Calculated properties

According to DFT-PBEsol, perovskite-structured SrTiO₃ ((111) film clamped to the lattice of SrVO3, space group P-1, pseudocubic axes a ≤ b ≤ c, single domain at 0 K and fixed strain) (remark: the same calculation in r2SCAN+rVV10 missed its lab check; omits the quantum motion that keeps real SrTiO3 non-polar) has an out-of-plane differential permittivity averaged over fields from −1 to +1 MV/cm of 248, an out-of-plane induced polarization at 1 MV/cm of 21.90 μC/cm2 and a volumetric energy storage density (ESD) at 1 MV/cm applied across the film thickness of 7.33 J/cm³.
According to DFT (LDA), anatase TiO2 with 1 Mg for Ti and 2 Sb for Ti in 8 formula units (lowest arrangement found, stress-free, space group P2, the ideal anatase cell's axes a ≤ b, single domain at 0 K and fixed strain) (remark: the same calculation in r2SCAN+rVV10 missed its lab check) has a relative permittivity εr in the b direction from the D–E chord between ±1 MV/cm of 26.9, a change in b-axis polarization from 0 to 1 MV/cm, for the stiffer sign of the field of 2.29 μC/cm2, a volumetric capacitive energy density at 1 MV cm⁻¹ along b, for the field sign giving the smaller induced polarization of 1.14 J/cm³, an induced polarisation along the b axis at 1 MV/cm (softer polarity) of 2.30 μC/cm2 and an energy storage density at 1 MV/cm along b, in the softer direction of 1.14 J/cm³.
According to r2SCAN+rVV10 with PBEsol's Born charges and ε∞, perovskite-structured SrTiO₃ ((110) film clamped to the lattice of LaNiO3, space group Imm2, pseudocubic axes a ≤ b, single domain at 0 K and fixed strain) (remark: this method missed its lab check; functionals disagree on whether it's polar; seems to include a switch that may be irreversible; the cell is polar, so this may be a frozen ferroelectric's response; omits the quantum motion that keeps real SrTiO3 non-polar) has an out-of-plane differential permittivity averaged over fields from −1 to +1 MV/cm of 249, an induced OOP polarization at 1 MV/cm (dielectrically stiffer sense) of 16.90 μC/cm2 and an energy-storage density W at 1 MV/cm normal to the film in the stiffer sense of 5.62 J/cm³.
According to r2SCAN+rVV10 with PBEsol's Born charges and ε∞, the 12-formula-unit anatase TiO₂ cell containing 1 Be_Ti and 1 oxygen vacancy (V_O) (lowest arrangement found, stress-free, space group Cm, the ideal anatase cell's axes a ≤ b, single domain at 0 K and fixed strain) (remark: this method missed its lab check) has a dielectric constant along a between fields of ±1 MV/cm of 43.9, an induced polarization along the a axis at E = 1 MV/cm of 3.80 μC/cm2 and an energy-storage density W at E = 1 MV/cm (E ∥ a) of 1.89 J/cm³.
At the DFT-PBEsol level, anatase-phase TiO₂ with 2 Sc substituted for Ti and 2 Li inserted interstitially in a cell of 8 formula units (lowest arrangement found, stress-free, space group P-1, the ideal anatase cell's axes a ≤ b, single domain at 0 K and fixed strain) (remark: the same calculation in r2SCAN+rVV10 missed its lab check; functionals give different space groups; seems to include a switch that may be irreversible) shows a relative permittivity εr in the b direction from the D–E chord between ±1 MV/cm of 138, an induced dipole moment per unit volume along b in a 1 MV/cm field of 12.13 μC/cm2 and a dielectric energy density at an applied field of 1 MV/cm in the b direction of 4.44 J/cm³.
According to DFT (LDA), perovskite-structured SrTiO₃ ((110) film clamped to the lattice of SrIrO3, space group Cc, pseudocubic axes a ≤ b, single domain at 0 K and fixed strain) (remark: the same calculation in r2SCAN+rVV10 missed its lab check; seems to include a switch that may be irreversible; the cell is polar, so this may be a frozen ferroelectric's response; omits the quantum motion that keeps real SrTiO3 non-polar) has an out-of-plane differential permittivity averaged over fields from −1 to +1 MV/cm of 239, an induced OOP polarization at 1 MV/cm (dielectrically stiffer sense) of 13.96 μC/cm2 and an energy-storage density W at 1 MV/cm normal to the film in the stiffer sense of 5.39 J/cm³.
At the DFT (LDA) level, a (111) superlattice of perovskite SrTiO3 and LaAlO3 (3 and 1 cation planes in turn, stress-free, space group P1, pseudocubic axes a ≤ b ≤ c, single domain at 0 K and fixed strain) (remark: the same calculation in r2SCAN+rVV10 missed its lab check; the cell is polar, so this may be a frozen ferroelectric's response; omits the quantum motion that keeps real SrTiO3 non-polar) shows an out-of-plane dielectric constant between fields of ±1 MV/cm of 64.1, a polarization induced by 1 MV/cm (normal to the layers, in the stiffer sense) of 5.55 μC/cm², an energy density stored at 1 MV/cm (normal to the layers, in the stiffer sense) of 2.76 J/cm³, a polarization induced by 1 MV/cm (normal to the layers, in the softer sense) of 5.63 μC/cm² and an energy density stored at 1 MV/cm (normal to the layers, in the softer sense) of 2.82 J/cm³.
According to r2SCAN+rVV10 with PBEsol's Born charges and ε∞, Hf-doped anatase TiO₂ (2 Hf replacing Ti per 8 f.u.) (one quasi-random cell, stress-free, space group C2/m, the ideal anatase cell's axes a ≤ b, single domain at 0 K and fixed strain) (remark: this method missed its lab check; functionals give different space groups) has a dielectric constant along a between fields of ±1 MV/cm of 81.2, an induced polarization along the a axis at E = 1 MV/cm of 7.10 μC/cm2 and an energy-storage density W at E = 1 MV/cm (E ∥ a) of 3.33 J/cm³.